According to ωB97M-V/SMD//B3LYP-D4 with no outer waters, [Pt(C2O4)(OH)2(H2O)2]⁰(aq) (octahedral, singlet, ligand bound by 2 carboxyl O; ligand, in any protonation state: oxalate) has a Pt charge in Knizia's intrinsic atomic orbital scheme of 1.74 e, a total IAO charge on the oxalate ligand of -1.26 e, a mean IAO partial charge on the OH ligands of -0.47 e, an IAO charge per coordinated H2O (avg.) of 0.23 e and an IAO partial charge of the most positively charged hydrogen atom of 0.457 e.